Calculated properties

Task: estimate the HSE06-D3//r2SCAN+rVV10 result for trifluoroacetylacetone (enol) adsorbed on amorphous SiO2 with 4.1 OH per nm² (coverage 0.69 per nm², intact) (remark: the same calculation in r2SCAN+rVV10 missed its lab check; one small patch, and a learned potential made the glass; the surface is metastable, as it has a lower form).
Answer: adsorption energy, negative when adsorption is favourable -0.99 eV

Q: What does RPBE give for interstitial O at the Σ7 (321)[-111] symmetric tilt grain boundary in bcc W (one O atom per 0.38 nm² of boundary, pulled along its normal at 0 K with the lateral lattice held, 60-site bicrystal 5.5 Å across at its narrowest with boundaries 13 Å apart) (remark: not checked against measurements)?
A: The change in peak tensile stress relative to the pristine grain boundary is -15.4 %.

Task: estimate the r2SCAN+rVV10 result for the reaction aniline → NHPh* + H* (by N-H scission) on clean Ru(10-10) (A = 0.92 nm² per cell) (remark: this method missed its lab check on barriers; r2SCAN+rVV10's magnetism here may be an artefact).
Answer: E<sub>a</sub> from the adsorbed state 0.91 eV and ΔE<sub>TS</sub> (vs. separated reactants) -2.24 eV

Q: What does r2SCAN+rVV10 give for Mo(CO)6 adsorbed on a full inhibitor layer of 1-octanethiol (bound by OctSH + OH* → C8H17S* + H2O; 4.5 per nm²), less one molecule per cell, on amorphous Al<sub>2</sub>O<sub>3</sub> film surface with an areal OH density of 7.2/nm² (A = 1.11 nm² per cell) (remark: one patch of a glass that a learned potential made; the slab has a lower form)?
A: The shortest carbon–hydrogen distance, from the molecule to an inhibitor is 2.57 Å, the z-position of the precursor Mo relative to the top heavy atom of the undisturbed layer is 1.3 Å and the net molecular charge in the adsorbed state (Bader partitioning) is -0.03 e.

Q: What does PBEsol (partly with r2SCAN force constants) + T-matrix and Boltzmann transport give for Ir<sub>Ga</sub> in α-GaN (defects of charge +2 at 1×10²⁰ cm⁻³, 300 K, single-mode relaxation time approximation, no scattering by free electrons or holes) (remark: the same calculation in r2SCAN missed its lab check on dopants that give free carriers; the defect's scattering is probably a little low; from a small supercell, whose images affect the defect strongly)?
A: The phonon frequency at 50% thermal conductivity accumulation is 1.7 THz and the phonon mean free path ℓ at which the normalised accumulated κ is 50% is 500 nm.

Task: estimate the LAK on r2SCAN geometries result for an O atom (bonded to 2 In and 2 Zn; 3.07 Å from the defect) at an O vacancy holding one H (charge +1; as H on metal; the missing O was bonded to 2 Ga and 1 Zn; nearest metals Ga at 1.8 Å, Zn at 2.1 Å, Ga at 2.3 Å, Zn at 2.9 Å and In at 3.2 Å) in amorphous indium gallium zinc oxide with an atomic ratio of In:Ga:Zn = 2:1:2 (remark: such values missed their lab check; a learned potential made the glass).
Answer: electric quadrupole coupling constant C_Q of the O-17 nucleus -2.87 MHz

Q: What does B3LYP-D4/C-PCM give for the first transition state in the aqueous cleavage of the Hf-N bond of Hf(OH)3-NHHf(OH)3 (a cluster model of the oxidised surface of a nitride of Hf) by HF with H3O⁺ (3 further explicit waters, etchant at 1 mol/L, its parts already together, a path on which the metal first binds the new group; at this point: Hf-F forms)?
A: The Hf–N_LG distance (LG: leaving group) is 2.273 Å, the absolute value of the imaginary frequency is 142 1/cm, the interatomic distance r(Hf-F) for the developing bond is 2.884 Å and the angle between the forming bond and the leaving-group bond is 136 deg.

Task: estimate the RPBE on r2SCAN+rVV10 geometries result for one Pt atom on free-standing monolayer 1H-MoS2 with one Mo vacancy (remark: the same calculation in r2SCAN+rVV10 missed its lab check).
Answer: −ΔE<sub>ads</sub> at the most stable site, relative to the free atom 6.91 eV, energy at the penetration transition state, referenced to the free atom -6.33 eV, energy of the lowest-energy site referenced to the adatom on the pristine sheet -4.78 eV and saddle-point energy for permeation through the sheet, relative to an adatom on the pristine sheet -4.19 eV

Task: estimate the r2SCAN+rVV10 result for Ga<sub>0.75</sub>Sc<sub>0.25</sub>N (wurtzite), La content 16.7% of cation sites (zero pressure, one Ga<sub>28</sub>Sc<sub>12</sub>La<sub>8</sub>N<sub>48</sub> SQS) (remark: this method missed its lab check).
Answer: high-frequency dielectric constant perpendicular to the c axis 6.39 and high-frequency dielectric constant parallel to the c axis 6.47

Q: What does transition-state theory on optB88-vdW//r2SCAN+rVV10 give for the reaction O-H* + butanal → O-(butanal·H)* on amorphous HfO<sub>2</sub> film surface with an areal OH density of 6.7/nm² (1.19 nm² supercell, gas pressure 10 Pa) (remark: r2SCAN+rVV10 missed its lab check on sticking probabilities; includes a surface proton's move; one patch of a glass that a learned potential made; other bonds change too; the product can fall back, so it assumes a further step that takes 1 s; with estimated vibrations)?
A: The common logarithm of the net per-site reaction rate in s⁻¹ at 150 °C, competition from other reactions ignored is -7.6, the common logarithm of the net per-site reaction rate in s⁻¹ at 250 °C, competition from other reactions ignored is -8.5, the common logarithm of the net per-site reaction rate in s⁻¹ at 350 °C, competition from other reactions ignored is -9.3 and the common logarithm of the net per-site reaction rate in s⁻¹ at 450 °C, competition from other reactions ignored is -9.9.

Task: estimate the LAK on r2SCAN geometries result for an O vacancy holding one H (charge 0; as H on metal; the missing O was bonded to 1 Ga and 3 Zn; nearest metals Ga at 1.9 Å, Zn at 2.4 Å, Zn at 2.6 Å, Ga at 2.8 Å and Zn at 2.9 Å) in amorphous oxide of Ga and Zn in the atomic ratio 1:1 (remark: not checked against measurements; a learned potential made the glass; this form is never the stable one in HSE06).
Answer: overall ESR hyperfine broadening from In, Ga and H nuclei (standard deviation σ) 2.5 mT, rms width of the whole ESR spectrum from In, Ga and H hyperfine coupling with the dominant nucleus omitted 1.1 mT and spin participation number divided by the number of atoms in the cell (N ≈ 160) 0.050

Q: What does r2SCAN+rVV10 give for HF/Ta(110), clean surface (non-dissociative adsorption, θ = 0.81 nm⁻²) (remark: at best metastable, as a reacted form is lower in r2SCAN+rVV10)?
A: The distortion energy of the surface on adsorption is 0.08 eV, the energy cost of distorting the adsorbate from its free geometry to its adsorbed geometry is 0.10 eV, the E<sub>int</sub> between the deformed adsorbate and surface is -0.60 eV, the nonlocal dispersion contribution to the adsorption energy is -0.09 eV, the ZPE change on adsorption is 0.00 eV and the highest normal-mode wavenumber of the adsorbate in the harmonic approximation is 2800 1/cm.

Q: What does PBE0-D3(BJ) give for the gas-phase reaction AlH2(OtBu) → AlH + tBuOH (remark: not checked against measurements)?
A: The enthalpy of activation, ΔH‡, at T = 298 K for one step is 278.4 kJ/mol and the entropy of activation at 298 K and 1 bar (one step) is 6 J/(mol K).

Q: What does LAK on r2SCAN geometries give for an O atom (bonded to 1 In and 3 Zn; 3.44 Å from the defect) at interstitial H (charge -1; as a hydroxyl; nearest metals Zn at 2.2 Å, Zn at 2.3 Å, Zn at 2.4 Å, Zn at 2.6 Å and In at 2.8 Å) in amorphous In-Zn oxide (In:Zn = 1:3) (remark: such values missed their lab check; a learned potential made the glass; it may ionize in a larger cell; metals trap two of the electrons, and in HSE06 such forms are almost never as stable as charge +1)?
A: The electric quadrupole coupling constant C_Q of the O-17 nucleus is 2.34 MHz.

Task: estimate the DFT-r2SCAN result for migration of the H interstitial in m-O<sub>2</sub>Zr (path: the lowest for long-range travel within one plane, charge +1) (remark: a rival form or path lies close; not checked against measurements).
Answer: energy barrier to migration with the cell volume changed hydrostatically by -1.5% 0.509 eV, energy barrier to migration with the cell volume changed hydrostatically by +1.5% 0.458 eV, activation energy for migration under -2% biaxial strain in the (001) plane 0.461 eV, activation energy for migration under +2% biaxial strain in the (001) plane 0.473 eV, activation energy for migration with uniaxial stress along [100] giving -1% strain 0.483 eV and activation energy for migration with uniaxial stress along [100] giving +1% strain 0.483 eV

Task: estimate the DFT-HSE06 result for K<sub>i</sub> in wurtzite AlN (space group P6<sub>3</sub>mc, hexagonal) (remark: this charge state isn't settled).
Answer: nearest-neighbor K-N distance (charge state +1) 2.16 Å and nearest-neighbor K-N distance (charge state -1) 2.23 Å

Task: estimate the HSE06 on r2SCAN geometries result for an In atom (bonded to 5 O; 3.79 Å from the defect) at an O vacancy (charge 0; the missing O was bonded to 2 In and 2 Zn; nearest metals In at 1.4 Å, Zn at 2.2 Å, Zn at 2.6 Å, Zn at 2.6 Å and In at 2.7 Å) in amorphous indium gallium zinc oxide with an atomic ratio of In:Ga:Zn = 5:1:6 (remark: such values missed their lab check, which had only other elements; a learned potential made the glass).
Answer: ¹¹⁵In NMR quadrupolar coupling parameter C_Q 210 MHz

Task: estimate the r2SCAN+rVV10 result for the etch step (*Si)GeI3 → *SiI + GeI2(g) (GeI2 leaving) on Si(111), with one H on each top Si atom (1.15 nm² cell).
Answer: zero-point correction to the activation barrier -0.02 eV and zero-point correction to the reaction energy (to the separated products) -0.02 eV

Task: estimate the ωB97M-V//ωB97X-D3(BJ) result for gaseous CH3OSi(CH3)2OSi(CH3)2OCH2 (remark: not checked against measurements).
Answer: adiabatic IE with rearrangement upon ionization 5.68 eV

Q: What does rev-vdW-DF2//r2SCAN+rVV10 give for the etch reaction NiF2(s) + CH4(g) → NiF(CH3)(g) + HF(g) of solid NiF<sub>2</sub> (space group P42/mnm) (remark: only r2SCAN+rVV10 has a lab check's verdict)?
A: The total reaction energy per atom removed is 3.75 eV.

Task: estimate the LAK on r2SCAN geometries result for an O atom (bonded to 3 Ga; 3.38 Å from the defect) at an O vacancy holding one H (charge -1; as H on metal; the missing O was bonded to 3 Ga; nearest metals Ga at 1.6 Å, Ga at 1.8 Å, Ga at 2.1 Å, Ga at 3.4 Å and Ga at 3.4 Å) in amorphous Ga-Zn oxide (Ga:Zn = 5:1) (remark: such values missed their lab check; a learned potential made the glass; metals trap two of the electrons, and in HSE06 such forms are almost never as stable as charge +1).
Answer: electric quadrupole coupling constant C_Q of the O-17 nucleus 5.37 MHz

Q: What does optB88-vdW//r2SCAN+rVV10 give for the reaction MoOCl4 → MoCl4* + O* on disordered RuO2 layer on Ru(0001), with 3.8 OH per nm² (a model of ruthenium's native oxide) (1.57 nm² cell) (remark: r2SCAN+rVV10 missed its lab check on barriers; its electronic state is in doubt; one patch of a glass that a learned potential made; the reference surface relaxed to a lower form; the surface rearranged as it relaxed)?
A: The ΔE<sub>TS</sub> (vs. separated reactants) is -1.26 eV.

Q: What does HSE06 on r2SCAN+rVV10 geometries give for the 12-formula-unit anatase TiO<sub>2</sub> cell containing 1 Ba_Ti and 1 oxygen vacancy (V_O) (most stable arrangement identified, P1 cell fully relaxed at 0 GPa) (remark: not checked against measurements; the anatase cell is partly reconstructed)?
A: The computed electronic band gap is 4.21 eV.

Q: What does PBEsol (partly with r2SCAN force constants) + T-matrix and Boltzmann transport give for Cu<sub>i</sub> in bixbyite In<sub>2</sub>O<sub>3</sub> (space group Ia-3, cubic) (charge +1, defect conc. 1E20 cm-3, w/o free-carrier scattering) (remark: the same calculation in r2SCAN missed its lab check on dopants that give free carriers; the defect's scattering is probably a little low; rough, as an atom is too loosely held to be harmonic)?
A: The mean phonon-defect scattering rate τ⁻¹ at 0.5 THz from the force-constant perturbation V<sub>K</sub> alone is 1.4 ns⁻¹, the mean phonon-defect scattering rate τ⁻¹ at 1 THz from the force-constant perturbation V<sub>K</sub> alone is 53 ns⁻¹, the mean phonon-defect scattering rate τ⁻¹ at 1.5 THz from the force-constant perturbation V<sub>K</sub> alone is 290 ns⁻¹, the mean phonon-defect scattering rate τ⁻¹ at 2 THz from the force-constant perturbation V<sub>K</sub> alone is 170 ns⁻¹, the mean phonon-defect scattering rate τ⁻¹ at 3 THz from the force-constant perturbation V<sub>K</sub> alone is 97 ns⁻¹ and the mean phonon-defect scattering rate τ⁻¹ at 4 THz from the force-constant perturbation V<sub>K</sub> alone is 72 ns⁻¹.

Task: estimate the rev-vdW-DF2 result for SiCl-covered Si-terminated tetragonal MoSi<sub>2</sub>(112) (in-plane cell area 1.24 nm²) (remark: not checked against measurements; the surface itself rearranges).
Answer: mean formation energy per adsorbate at 3.2 per nm², referenced to SiH<sub>4</sub>(g), HCl(g) and H<sub>2</sub>(g) -1.35 eV and mean formation energy per adsorbate at 8.1 per nm², referenced to SiH<sub>4</sub>(g), HCl(g) and H<sub>2</sub>(g) -1.19 eV

Q: What does transition-state theory on optB88-vdW//r2SCAN+rVV10 give for the reaction Mo(MeCp)(CO)2(NO) → Mo(MeCp)(CO)2* + NO* (Mo(MeCp)(CO)2(NO) = dicarbonyl(methylcyclopentadienyl)(nitrosyl)molybdenum) on clean Cu(111) (0.88 nm² supercell, gas pressure 10 Pa) (remark: r2SCAN+rVV10 missed its lab check on sticking probabilities; a structure isn't fully relaxed; the product can fall back, so it assumes a further step that takes 1 s)?
A: The common logarithm of the net per-site reaction rate in s⁻¹ at 150 °C, competition from other reactions ignored is -5.9, the common logarithm of the net per-site reaction rate in s⁻¹ at 250 °C, competition from other reactions ignored is -7.5, the common logarithm of the net per-site reaction rate in s⁻¹ at 350 °C, competition from other reactions ignored is -8.7 and the common logarithm of the net per-site reaction rate in s⁻¹ at 450 °C, competition from other reactions ignored is -9.4.

Task: estimate the r2SCAN+rVV10 result for the reaction Si-O + H2 → Si-H + H-O of one molecule with one Si-O bond in Si<sub>36</sub>F<sub>8</sub>O<sub>68</sub> model of FSG (SiOF) containing 7 atom % F (at one 1.62 Å bond picked for a low transition state, with the attacked Si bonded to 1 F and 3 O, and the leaving O to 2 Si at an angle of 135° to the bond, in the product) (remark: the glass is a bond-switching model).
Answer: internuclear distance r between the attacked silicon and the leaving oxygen 2.74 Å, Si(attacked)–H(attacking, from the molecule) distance 1.46 Å, interatomic distance between the reacting molecule's attacking H and the migrating H 3.23 Å and distance between the leaving O and the transferred H 0.97 Å

Q: What does PBEsol on r2SCAN+rVV10 geometries give for perovskite (SrTiO<sub>3</sub>)_4 containing 1 Sr-site La and 1 Ti-site Al (lowest arrangement found, (001) film clamped to the lattice of SrRuO3, space group P1, pseudocubic axes a ≤ b) (remark: not checked against measurements; for one orientation of the dopants)?
A: The average oxygen Born charge along a is -2.96 e, the mean Born effective charge Z*<sub>bb</sub> of O is -2.90 e and the average c-axis Born charge of oxygen is -2.98 e.

Task: estimate the PBE0-D3(BJ)/SMD//B3LYP-D4 result for the aqueous cleavage of the Si-Sb bond of SiH2(OH)-SbH2 (a cluster model of antimony-doped silicon) by OH⁻ (3 further explicit waters, etchant at 1 mol/L, an alternative to the lowest path found, direct path with no adduct) (remark: this method missed its lab check).
Answer: maximum Gibbs energy rise from the reactants or any minimum to a later transition state at 25 °C 64.4 kJ/mol

Task: estimate the r2SCAN with a full core hole result for an O atom (neighbours Ga at 1.82 Å (which has 4 O), In at 2.14 Å (5 O), In at 2.19 Å (5 O)) in amorphous oxide of In and Ga in the atomic ratio 3:1 (no defects, quench #3, broadening = 1 eV, energy calibrated to expt. ZnO peak) (remark: not checked against measurements; a learned potential made the glass).
Answer: cross section at the 1st of 4 maxima in the O K-edge NEXAFS spectrum 1.15 Mb, σ<sub>abs</sub> at O K-edge peak 2 of 4 0.77 Mb, O K-edge XAS peak height (absolute cross section, 3rd of 4 peaks) 0.59 Mb and oxygen K-edge X-ray absorption cross section at peak 4 of 4 0.40 Mb

Q: What does DFT-r2SCAN give for a Ga atom (bonded to 4 O; 3.69 Å from the defect) at interstitial H (charge -1; as H on metal; nearest metals Zn at 1.6 Å, Zn at 1.7 Å, Zn at 2.2 Å, Zn at 2.8 Å and Zn at 3.2 Å) in amorphous oxide of Ga and Zn in the atomic ratio 1:5 (remark: such values missed their lab check; a learned potential made the glass; usually not the lowest form at this charge; includes a lasting rearrangement of the glass)?
A: The ⁷¹Ga NMR quadrupolar coupling parameter C_Q is 17.7 MHz and the η<sub>Q</sub> is 0.44.

Task: estimate the r2SCAN+rVV10 result for polar orthorhombic (Pca21) ZrO2 with Ca on 3.12% of the cation sites and Nb on 6.25% of the cation sites (stress-free, one quasi-random Zr29Nb2CaO64 cell).
Answer: ρ 5.969 g/cm3 and ω<sub>eff</sub> of the polar phonons 302 1/cm